compound, symmetry, case, theory, remark, result, measured
ordered GaP0.5As0.5, R3m, "neutral Ga-on-P antisite defect (GaP) (site 2 of 2), supercell size: 32 atoms", DFT (LDA), -, net magnetic moment of the simulation cell (spin only) 0.000 Bohr magnetons; maximum site-projected spin moment 0.000 Bohr magnetons, -
AlInO6Sc2, R3, -, DFT (PBEsol), -, V/N 11.0 Å3/atom, -
Sb2SrZn2, P-3m1, "(11-20) facet, 6.7 Å thick layer", DFT (r2SCAN), doubtful: it includes the strain energy of another functional's geometry, surface energy 0.51 J m-2, -
zinc-blende GdO, -, "La at the Gd position (LaGd), site fraction 1/16", HSEsol, -, net magnetic moment of the simulation cell (spin only) 120.8 Bohr magnetons; maximum site-projected spin moment 7.021 Bohr magnetons, -
Al2B3N5, C2, "(100) facet, 6.3 Å thick layer", DFT (PBEsol), -, mean nearest-neighbour distance 1.534 Å; distance between the top and bottom atomic planes of the slab 5.142 Å; minimum nearest-neighbour distance 1.442 Å, -
O10Ta3V, Pm, -, PBEsol0, -, computed maximum gap around the Fermi energy 3.596 eV; computed gap between the highest occupied and lowest unoccupied levels 3.596 eV, -
rutile O2Sn, P42/mnm, "neutral missing Sn atom (VSn), supercell size: 24 atoms", r2SCANh, doubtful, computed maximum gap around the Fermi energy 0.858 eV, "undoped O2Sn (rutile, P42/mnm): band gap 3.7 eV"
Al2Hf, Fd-3m, -, DFT (r2SCAN), -, a 7.425 Å, -
corundum-type In2O3, R-3c, "neutral missing O atom (VO), O-rich case, periodic cell with 40 atoms", DFT (r2SCAN), -, defect formation enthalpy ΔHf 4.21 eV, -
B2FeNi, Amm2, "(010) facet, 8.8 Å thick layer", DFT (PBE), -, workfunction 4.63 eV, -
MgPb, C2/m, "(001) facet, 21.4 Å thick layer", r2SCAN+rVV10, -, average DOS within approximately ±0.2 eV of the Fermi level 0.410 states/eV per atom, -
Ba2NbO6Y, Fm-3m, "(110) facet, 8.9 Å thick layer", WC, doubtful: it includes the strain energy of another functional's geometry, surface energy 1.40 J m-2, -